## amorphous SiO2 with 1.4 free OH per nm², ligand transfer O* + Htfac → O-H* + tfac* (tfac = trifluoroacetylacetonate), which hands tfac to a top Si atom (originally bonded to 4 O), 1.45 nm² cell
r²SCAN+rVV10 results
remark: one patch of a glass that a learned potential made; the site is in a strained three-membered ring; the surface is metastable, as it has a lower form
Bader charge of the reacting Si at the TS: 3.33 e
Bader charge of the reacting H at the TS: 0.67 e